{"compound": "trigonal ordered Mg0.2Zn0.8Te", "space_group": "No. 156", "method": "r2SCAN+rVV10", "magnetic moment per atom [Bohr magnetons per atom]": 0.00}
{"compound": "rhombohedral lead(II) titanate", "space_group": "No. 148", "method": "HSE06+D3", "magnetic moment per atom [Bohr magnetons per atom]": 0.00}
{"compound": "ZrAsTe", "space_group": "Immm", "method": "r²SCAN", "magnetic moment per atom [Bohr magnetons per atom]": 0.00}
{"compound": "MgSc6Si2S14", "space_group": "P3", "method": "r²SCAN", "magnetic moment per atom [Bohr magnetons per atom]": 0.00}